Simulation summary

amorphous phase of InGaZnO<sub>4</sub> (3 K/ps quench), O atom (bonded to 1 In and 2 Ga; to 3 Ga without the defect; 3.50 Å from the defect) at an O vacancy (charge 0; the missing O was bonded to 3 Ga; nearest metals Ga at 1.7 Å, Ga at 1.9 Å, Ga at 2.4 Å, Ga at 2.8 Å and Zn at 3.3 Å)
functional: DFT (r2SCAN)
remark: such values missed their lab check; a learned potential made the glass
quadrupole coupling C_Q of ¹⁷O: 4.65 MHz
field-gradient asymmetry η: 0.33